PET-OMat-S (machine-learned potential) predicts that a (11$\bar{2}$0) slab of Ag$_4$Al$_3$ [R$\bar{3}$m] (5.8 Å thick film) has a γ$_{surf}$ of 0.86 J m-2.

GGA-PBEsol gives a (100) slab of UIr$_2$Ge$_2$ [P4/nmm] (8.3 Å thick film) (remark: not the ground state) a magnetic moment per atom of 0.32 μ_B/atom.

SCC-DFTB (tight binding) gives the (11-20) surface of 4H-Ag [P63/mmc] (8.6 Å film) a γ$_{surf}$ of 1.21 J m-2. In experiments on Ag (Fm-3m), the mean surface energy is 1.13 J/m².

GGA-PBEsol predicts that the (110) surface of Mn2IrSi [F-43m] (8.1 Å film) (remark: doubtful) has an avg. NN distance r$_{NN}$ of 2.442 angstrom, a slab thickness between the outermost nuclei of 6.567 angstrom and a closest atom–atom distance of 2.387 angstrom.

MS-PBEl predicts that a (001) slab of HfTe$_2$Cl$_2$ [C2/m] (12.9 Å thick film) has an EA of 4.53 eV.

OFR2 predicts that HgCrF$_6$ [R$\bar{3}$] has a highest spin moment of any atom of 1.943 Bohr magnetons.

HSEsol gives a sheet of NbNiTe5 [Cmcm] (1 layer) a N(E) within ~0.2 eV of E$_F$ of 0.222 states/eV per atom.

BLYP gives Ga substituting for Si in CdSnSiO$_5$ [C2/c] (1 of 4 replaced) a total spin magnetic moment of the cell of 1 Bohr magnetons and a highest spin moment of any atom of 0.218 Bohr magnetons.

AM05 predicts that a (100) slab of SrRhZn [P4/nmm] (11.2 Å thick film) (remark: doubtful: it includes the strain energy of another functional's geometry) has a γ$_{surf}$ of 1.09 J m-2.

r2SCAN+SOC gives the (100) surface of Rh3BSn [I4/mcm] (11.4 Å film) a calculated VBM–CBM gap of 0.00 eV.

HSE gives Ta substituting for Nb in PbNbF$_6$ [Fm$\bar{3}$m] (1 of 4 replaced) a N(E) within ~0.4 eV of E$_F$ of 0.509 states/eV per atom.

rigid-ion Morse (force field) predicts that Ba$_2$SrO$_3$ [Immm] has a K$_0$ of 62 GPa.